Simulation summary

formula & system & functional & remark & result \\
\hline
gas-phase reaction Co(acac)(cod) + NH3 → Co(NH2)(cod) + Hacac & acac: acetylacetonato, cod: 1,5-cyclooctadiene & ωB97M-V//PBE0-D3(BJ) & not checked against measurements; a ground state's spin is unsure & enthalpy change of the reaction at 298 K 146.6 kJ mol⁻¹; Gibbs free energy change of the reaction at 298 K and 1 bar 132 kJ mol⁻¹; Gibbs free energy change of the reaction at 500 K and 1 bar 120 kJ mol⁻¹; Gibbs free energy change of the reaction at 700 K and 1 bar 108 kJ mol⁻¹ \\
gas-phase reaction AlBr3 → AlBr2 + Br & - & RPBE//PBE0-D3(BJ) & not checked against measurements & molar reaction enthalpy at 298 K 363.3 kJ mol⁻¹ \\
gas-phase reaction SiMe3(NEt2) + NH3 → SiMe3(NH2) + HNEt2 & - & r2SCAN-D4//PBE0-D3(BJ) & not checked against measurements & enthalpy change of the reaction at 298 K -5.6 kJ mol⁻¹ \\
the gas-phase reaction NbH3Cp2 → NbH2(cyclo[CCHCHCHCH])Cp + H2 & - & ωB97M(2)//PBE0-D3(BJ) & not checked against measurements & molar reaction enthalpy at 298 K 256.6 kJ mol⁻¹ \\
the gas-phase reaction Hf(NMe2)3(NEt2) → HfH(NMe2)3 + EtN=CHMe & - & ωB97M-V//PBE0-D3(BJ) & not checked against measurements & enthalpy change of the reaction at 298 K 170.2 kJ mol⁻¹; Gibbs free energy change of the reaction at 298 K and 1 bar 115 kJ mol⁻¹; Gibbs free energy change of the reaction at 500 K and 1 bar 74 kJ mol⁻¹; Gibbs free energy change of the reaction at 700 K and 1 bar 34 kJ mol⁻¹ \\
the gas-phase oxidative addition RhCl(CO)2 + CH4 → RhH(CH3)Cl(CO)2 & - & r2SCAN-D4//ωB97X-D3(BJ) & the same calculation in ωB97M-V missed its lab check on transition metals' reaction enthalpies & ΔH of reaction at 298 K 41.3 kJ mol⁻¹ \\
gas-phase reaction cyclo[CH(CH3)CH2CH2CH2CH2] → cyclo[CH2CH2CH2CH2CH] + CH3 & - & CCSD(T)//PBE0-D3(BJ) & - & molar reaction enthalpy at 298 K 358.2 kJ mol⁻¹ \\
the gas-phase reaction C6H6 → cyclo[CCCHCHCHCH] + H2 & - & optB88-vdW//PBE0-D3(BJ) & not checked against measurements & molar reaction enthalpy at 298 K 362.8 kJ mol⁻¹ \\